DFT results

We ran r2SCAN+rVV10 on ZrSeCl (Pmmn) and found that its colour CIELAB (L*) is 55, its colour CIELAB (a*) is 21, its colour CIELAB (b*) is 4 and its colour CIELAB (C*) is 21.
When Ag2SbS3 (Imm2) is calculated with r2SCAN+rVV10, the colour CIELAB (L*) is 57, the colour CIELAB (a*) is 6, the colour CIELAB (b*) is -3 and the colour CIELAB (C*) is 7.
We ran r²SCAN on DyCu3Ga2 (P6/mmm) and found that its colour CIELAB (L*) is 77, its colour CIELAB (a*) is 0.00, its colour CIELAB (b*) is 11 and its colour CIELAB (C*) is 11.
When Y3Cu4Al7 (C2/m) is calculated with r²SCAN, the colour CIELAB (L*) is 79, the colour CIELAB (a*) is 1, the colour CIELAB (b*) is 7 and the colour CIELAB (C*) is 7.
We ran r²SCAN on MgTiCoNi (F-43m) and found that its colour CIELAB (L*) is 79, its colour CIELAB (a*) is 2, its colour CIELAB (b*) is 2 and its colour CIELAB (C*) is 3.
We ran r²SCAN on Sc2MgAg (P4/mmm) and found that its colour CIELAB (L*) is 77, its colour CIELAB (a*) is 0.00, its colour CIELAB (b*) is 5 and its colour CIELAB (C*) is 5.
When YRh4Bi (F-43m) is calculated with r²SCAN, the colour CIELAB (L*) is 84, the colour CIELAB (a*) is 0.00, the colour CIELAB (b*) is 8 and the colour CIELAB (C*) is 8.
We ran r²SCAN on HfTiCSe (R3m) and found that its colour CIELAB (L*) is 69, its colour CIELAB (a*) is 4, its colour CIELAB (b*) is 6 and its colour CIELAB (C*) is 7.
When Li2MgRhO4 (P2/m) is calculated with r²SCAN, the colour CIELAB (L*) is 44, the colour CIELAB (a*) is 8, the colour CIELAB (b*) is -9 and the colour CIELAB (C*) is 11.
When Sc6PdPt5 (Cmmm) is calculated with r²SCAN, the colour CIELAB (L*) is 78, the colour CIELAB (a*) is -7, the colour CIELAB (b*) is 42 and the colour CIELAB (C*) is 42.
When PaCu2Sn (P63/mmc) is calculated with r²SCAN, the colour CIELAB (L*) is 75, the colour CIELAB (a*) is 4, the colour CIELAB (b*) is 2 and the colour CIELAB (C*) is 5.
When CeV2Al20 (Fd-3m) is calculated with r²SCAN, the colour CIELAB (L*) is 83, the colour CIELAB (a*) is 3, the colour CIELAB (b*) is 1 and the colour CIELAB (C*) is 3.
We ran r²SCAN on Ba3PdAu (Amm2) and found that its colour CIELAB (L*) is 72, its colour CIELAB (a*) is -2, its colour CIELAB (b*) is 16 and its colour CIELAB (C*) is 16.
When La2Rh3IrP4 (P-4m2) is calculated with r²SCAN, the colour CIELAB (L*) is 73, the colour CIELAB (a*) is 4, the colour CIELAB (b*) is 5 and the colour CIELAB (C*) is 6.
When NdZn11 (I41/amd) is calculated with r²SCAN, the colour CIELAB (L*) is 86, the colour CIELAB (a*) is -2, the colour CIELAB (b*) is -2 and the colour CIELAB (C*) is 3.
We ran r²SCAN on Pd6AuZn5 (Immm) and found that its colour CIELAB (L*) is 79, its colour CIELAB (a*) is 4, its colour CIELAB (b*) is 3 and its colour CIELAB (C*) is 5.
When BaAu2AsSe4 (I222) is calculated with r2SCAN+rVV10, the colour CIELAB (L*) is 63, the colour CIELAB (a*) is -1, the colour CIELAB (b*) is 6 and the colour CIELAB (C*) is 6.
We ran r²SCAN on Y2Rh4Ga3Ge (P-4m2) and found that its colour CIELAB (L*) is 78, its colour CIELAB (a*) is -2, its colour CIELAB (b*) is 2 and its colour CIELAB (C*) is 3.
When Fe2NiPd (I4/mmm) is calculated with r²SCAN, the colour CIELAB (L*) is 82, the colour CIELAB (a*) is 1, the colour CIELAB (b*) is 3 and the colour CIELAB (C*) is 3.
We ran r2SCAN+rVV10 on CaMo6Te6 (P-6) and found that its colour CIELAB (L*) is 71, its colour CIELAB (a*) is 1, its colour CIELAB (b*) is -5 and its colour CIELAB (C*) is 5.
When SrYAg10 (Pmmm) is calculated with r²SCAN, the colour CIELAB (L*) is 90, the colour CIELAB (a*) is -2, the colour CIELAB (b*) is 13 and the colour CIELAB (C*) is 13.
When La8CuAu2 (C2/m) is calculated with r²SCAN, the colour CIELAB (L*) is 86, the colour CIELAB (a*) is -1, the colour CIELAB (b*) is 3 and the colour CIELAB (C*) is 4.
We ran r²SCAN on Er2Mo3Si4 (P21/c) and found that its colour CIELAB (L*) is 75, its colour CIELAB (a*) is 0.00, its colour CIELAB (b*) is 1 and its colour CIELAB (C*) is 1.
We ran r²SCAN on TiV (P4/nmm) and found that its colour CIELAB (L*) is 75, its colour CIELAB (a*) is -1, its colour CIELAB (b*) is 1 and its colour CIELAB (C*) is 2.